Simulation summary

Within rev-vdW-DF2, a neutral germanium vacancy (site 3 of 3) in Y2Pt3PdGe4 (P-4m2) (30-atom cell) is found to have a DOS near EF (about ±0.4 eV) of 0.493 states/eV per atom. P substituting for Te (5-fold site) in Na2PtTe2 (Cmc21) (1 in 12) was studied in r2SCAN, where its length of lattice vector a equals 3.917 Å, its length of lattice vector b equals 11.40 Å, its lattice constant c equals 12.13 Å, its average distance from the impurity site to the 2 nearest atoms equals 2.313 Å and its relative change in volume per atom equals -1.398 %. Within PBEsol, an indium-for-mercury substitution (site 3 of 3) in Cd4Hg3ZnS8 (Pm) (8.33% In) is found to have a theoretical largest energy gap near the Fermi level of 0.407 eV and a theoretical electronic gap between occupied and empty levels of 0.000 eV. The (100) facet of Li2TlAsS4 (I-42m) (16.5 Å film) was studied in HSE06, where its IP equals 6.48 eV. Within PET-OMAD-S (machine-learned potential), neutral nitrogen in an interstitial position in YTe2 (P4/nmm) (24-atom cell, Y-rich) is found to have an E_f of 3.05 eV. Within r2SCAN, a gold-for-copper substitution in IrCoCuSi (F-43m) (1 in 8) is found to have a DOS near EF (about ±0.4 eV) of 0.593 states/eV per atom. The (110) surface of SrCa5Mg4 (P4/mmm) (5.6 Å film) was studied in r2SCAN, where its average nearest-neighbor distance equals 3.392 Å, its film thickness measured between the outermost atomic centers equals 4.091 Å and its shortest interatomic distance equals 3.272 Å. Within r2SCAN, Li2NiCuO4 (P2/m) is found to have a length of lattice vector a of 4.980 Å, a length of lattice vector b of 2.761 Å and a lattice constant c of 5.042 Å.